Simulation summary

Compound; Symmetry; Case; Method; Remark; Result
Zn in place of one Ir atom in the top plane of the stepped Ir(211) surface; -; -; rev-vdW-DF2; this method missed its lab check on pure metals; "reaction energy ΔE for host + Zn(s) → Zn-substituted host + Ir(s) -1.34 eV; segregation energy ΔE_seg referenced to a like site 4.6 Å beneath the surface (negative values favour this site) -1.47 eV"
gas-phase reaction Zn(C2H5)(acac) → Zn(C2H5) + acac; -; acac: acetylacetonate; a collision-limit estimate on ωB97M-V//PBE0-D3(BJ) with Lindemann falloff; not checked against measurements; upper bound on the rate constant as log10(k/s⁻¹), 300 °C, 100 Pa N₂ -16.5
wurtzite AlN; P63mc; interstitial H, net spin 0 μB at charge +1 and 1 μB at charge 0, in a metastable form at charge +1; DD-r2SCAN; "one charge is never the lowest (negative U); such values missed their lab check"; "vertical optical ionization energy, electron to the conduction band, initial charge state 0 5.98 eV; vertical luminescence energy for valence-band hole capture, initial defect charge 0 0.67 eV"
amorphous SiO₂ with 4.1 OH/nm²; -; "H2 adsorbed on a full inhibitor layer of (diethylamino)trimethylsilane (bound by SiMe3(NEt2) + H* → SiC3H9* + C4H11N; 2.8 per nm²), in-plane cell area 1.45 nm²"; transition-state theory on r2SCAN+rVV10; "this method missed its lab check on layers' densities and losses; one patch of a glass that a learned potential made; the slab has a lower form"; "log10 of the pre-exponential for desorption of the adsorbed molecule without reaction, in s⁻¹, at 250 °C 11.1; log10 of the rate coefficient for molecular desorption in s⁻¹ at 150 °C 11.9; log10 of the rate coefficient for molecular desorption in s⁻¹ at 250 °C 11.8; log10 of the rate coefficient for molecular desorption in s⁻¹ at 350 °C 11.7; log10 of the rate coefficient for molecular desorption in s⁻¹ at 450 °C 11.6"